DFT results

## Ge<sub>2</sub>Te<sub>3</sub> in No. 162, temperature: 300
Boltzmann equation in the hybrid HSE06+D3 results
remark: without scattering by electrons
orientationally averaged κ<sub>ph</sub> at T = 300 K from the BTE with HSE06 force constants: 1.94 W/m-K
κ<sub>L</sub> along the lowest-κ direction at 300 K (HSE06, BTE): 1.55 W/m-K
κ<sub>L</sub> anisotropy (max/min) at 300 K from the HSE06 phonon BTE: 1.38